Computed values

* Ba2Ge [Pnma], (011) surface: r2SCAN surface energy γ 0.49 J/m2
* orthorhombic NbFe6Ga5 [Cmmm], double counting: fixed, bands: pbesol, kelvin: 600: PBEsol+DMFT at 600 K with a fixed double counting smaller of the magnetic-ion shares of the valence and conduction band edge states in DMFT, taken as 0 when no gap exists or a wide band sets it 0.00 %